(110) Ti₂Mo₂Ru surface (I4/mmm), t_film = 8.7 Å by WC => electron work function 4.1 eV
KIO3 (R3), neutral K vacancy (12-fold site), 40-atom cell by r²SCAN => mean radial displacement of the defect's first coordination shell (positive outward) 0.220 Å, max. displacement of host atoms 0.424 Å